Crystal; Space group; Case; Functional; Remark; Result
reaction Ru(dmbd)(CO)3* → Ru(CH3C(CH2)C(CH2)CH2)(CO)3* + H* on Ru(10-15) precovered with 11.8 H per nm²; -; 1.69 nm² cell, dmbd: 2,3-dimethylbutadiene; optB88-vdW//rev-vdW-DF2; "the same calculation in rev-vdW-DF2 missed its lab check on clean surfaces' barriers; an adsorbed state may be short-lived; it may split as it lands"; activation energy from the adsorbed reactant 1.71 eV
MgAl2O4 spinel; Fd-3m; Ta on Mg's site; r2SCAN with HSE06 band edges; -; "q_max (stable charge states) 3 e; minimum stable charge state -1 e"
baddeleyite (ZrO2); -; Ba substituting for Zr (BaZr), charge -1, spin 1/2, about C1 symmetry, nucleus: Zr with 7 O at 2.02 to 2.35 Å, 2.14 Å from the atom with the most spin; PBEsol on HSE06 geometries; "this charge is never the stable one; the isotropic part lacks core polarization"; axial hyperfine parameter b of ⁹¹Zr (defined by A∥ = a + 2b) -2.31 MHz
bond cleavage in (CH3)3CNH2* yielding CH3C(CH2)(CH3)NH2* and H* on the (110) facet of Mo after preadsorption of 2.3 C5H4Et per nm²; -; periodic surface cell of 1.75 square nanometres; rev-vdW-DF2; -; "d(C–H) at the transition state for the bond being cleaved 1.56 Å; magnitude of the imaginary frequency at the transition state in the rigid-slab approximation 1063 1/cm; Bader charge on the adsorbate in the transition state (net) -0.40 e; ΔZPE‡ (forward) -0.17 eV"
H_ad on free-standing ML WSi2N4; -; -; r2SCAN+rVV10 + spin-orbit coupling; such values missed their lab check; "ε(+/-) − Ev 0.79 eV; Ec − ε(+/-) 1.44 eV; (+1/-1) transition level referenced to vacuum -4.43 eV"
hydroxylated anatase TiO2(001), with 4.7 terminal OH per nm²; -; "C atom (in C2H6Ga; bonded to 3 H and Ga; one of 2 alike) of the adsorbed product of the step O-H* + GaMe3 → O-GaMe2* + CH4, coverage 0.78 per nm²"; r2SCAN+rVV10; "the real surface's full reconstruction is left out; the product may have lower forms"; "length of the C–H bond 1.09 Å; length of the C–Ga bond 1.95 Å; Δz above the uppermost heavy atom of the adsorbate-free surface 2.2 Å"
uncovered (0001) face of cobalt; -; O atom (bonded to H and C, and to Co of the surface) of intact adsorbed CF3COOH, coverage 1.19 × 10¹⁴ cm⁻²; r2SCAN on r2SCAN+rVV10 geometries; -; "ground-state Bader charge of O -1.19 e; atoms-in-molecules (AIM) charge on O with the core vacancy present and its charge counted -0.76 e; gain in QTAIM electron population of the adsorbate due to the core hole (exaggerates the charge transfer) 0.58"
B_Ge–H complex near the Ge(001)/GeO2 interface; -; located in Ge, interface 1 at a distance of 3.6 Å; DFT-r2SCAN; "one site in one model; not checked against measurements"; "binding energy of H relative to a free H atom (positive if bound), charge state -1 before and after binding 1.70 eV; binding energy relative to an isolated H atom with the Fermi level at the Ge valence band maximum (positive = bound) 1.96 eV; H detachment energy to a free atom (electron chemical potential at Ge midgap, positive if bound) 1.83 eV; E_bind (isolated H atom reference, EF = E_CBM(Ge), > 0 if bound) 1.70 eV"
H2* → 2 H* on aluminum/cobalt-terminated CoAl(110) precovered with 3.3 N(CH3)2* per square nanometre; -; periodic surface cell of 0.91 square nanometres; harmonic transition-state theory on rev-vdW-DF2; "this method missed its lab check on clean surfaces' barriers; the saddle is mainly another motion than the bond's breaking"; "lg(k_fwd/s⁻¹) at 200 °C 10.8; lg(k_fwd/s⁻¹) at 300 °C 11.0; lg(k_fwd/s⁻¹) at 400 °C 11.1; log10 kb (s⁻¹ per site, unit coverages) at 300 °C 0.7; log₁₀ of the reaction probability per gas-surface collision at 300 °C, without blocking by the layer -1.2"
(101) surface of α-cristobalite SiO2 with 4.9 Q³ silanols/nm²; -; "band of the wag of OH2 bonded to Mg (mixed with the rock of OH2 bonded to Mg; skeletal bend at Si bonded to four O; one mode per cell) at the reacting site before the step Mg-O-H* + Hf(NMe2)4 → Mg-O-Hf(NMe2)3* + HNMe2 (earlier: MgCp2 binds at O-H and loses Cp as CpH, then H2O replaces the grafted group's Cp with OH, releasing CpH), slab model with a cell area of 1.6 nm²"; DFT-PBEsol; "such values missed their lab check in r2SCAN+rVV10; other bonds also changed, which the equation doesn't show"; ν̃_harm 913 1/cm
amorphous InGaO_x (In/Ga = 2/1); -; 108 O atoms, quenched structure 4, no defects; DFT-r2SCAN; "not checked against measurements; a learned potential made the glass"; "mean initial-state 1s binding energy of the 21 O atoms bound to 2 In and 1 Ga minus that of all O atoms -0.19 eV; mean initial-state 1s binding energy of the 15 O atoms bound to 2 In and 2 Ga minus that of all O atoms 0.21 eV; average initial-state chemical shift in O 1s binding energy for the 13 sites that are 3-fold coordinated by indium, referenced to the mean over all oxygen sites -0.39 eV; mean initial-state 1s binding energy of the 35 O atoms bound to 3 In and 1 Ga minus that of all O atoms 0.16 eV; average initial-state chemical shift in O 1s binding energy for the 12 sites that are 4-fold coordinated by indium, referenced to the mean over all oxygen sites 0.10 eV; mean initial-state 1s binding energy of the 9 O atoms bound to 1 In and 2 Ga minus that of all O atoms -0.16 eV"
amorphous indium tin zinc oxide (In:Sn:Zn = 4:1:1 in atomic ratio) with interstitial hydrogen; -; number of atoms: 150, sample index: 1; r2SCAN + transition-state theory; "a learned potential made the glass; not checked against measurements"; "kinetic isotope effect for diffusion, DH/DD, at 100 °C 3.0; kinetic isotope effect for diffusion, DH/DD, at 200 °C 2.1; kinetic isotope effect for diffusion, DH/DD, at 300 °C 1.7; kinetic isotope effect for diffusion, DH/DD, at 400 °C 1.5"
gaseous SnBrI2; -; name: bromodiiodotin; binary-encounter-Bethe (BEB) theory on G0W0 levels//ωB97X-D3(BJ); not checked against measurements; "electron-impact total ionization cross section (TICS) at 10 eV 0.187 Å²; electron-impact total ionization cross section (TICS) at 12 eV 2.13 Å²; electron-impact total ionization cross section (TICS) at 15 eV 6.14 Å²; electron-impact total ionization cross section (TICS) at 20 eV 11.3 Å²; electron-impact total ionization cross section (TICS) at 30 eV 16.9 Å²; electron-impact total ionization cross section (TICS) at 50 eV 19.7 Å²"
aqueous conversion of [Fe(C2H8N2)2(H2O)2]²⁺ (octahedral, quintet, ligand bound by 4 amine N) to [Fe(C2H8N2)2(H2O)2]²⁺ (octahedral, singlet, ligand bound by 4 amine N); -; ligand, in any protonation state: ethylenediamine; ωB97M-V/SMD//B3LYP-D4 with 12 explicit outer waters and a learned potential's vibrations; "not checked against measurements; unsure by about 10 kJ/mol"; standard ΔG at 25 °C 25.0 kJ/mol
gaseous Hdmae; -; name: 2-dimethylaminoethanol; binary-encounter-Bethe (BEB) theory on G0W0 levels//ωB97X-D3(BJ); not checked against measurements; "kiz (Maxwellian, Te = 2 eV) 3.2e-16 m³/s; kiz (Maxwellian, Te = 3 eV) 2.6e-15 m³/s; kiz (Maxwellian, Te = 5 eV) 1.8e-14 m³/s; kiz (Maxwellian, Te = 10 eV) 1e-13 m³/s"
transition state of the gas-phase protolysis SiH(N(CH3)2)3 + HBr → SiHBr(N(CH3)2)2 + HN(CH3)2; -; elementary reaction 2 of 2 in the spin-singlet route; ωB97X-D3(BJ); -; "Si-N internuclear distance for the bond broken in going from reactants to products 1.98 Å; MBO(Si–N) for the bond broken during the reaction 0.68; H-Br internuclear distance for the bond broken in going from reactants to products 2.35 Å; MBO(H–Br) for the bond broken during the reaction 0.09; r_Si–Br (bond formed during the reaction) 2.63 Å; Mayer bond order of the new Si–Br bond made by the reaction 0.63"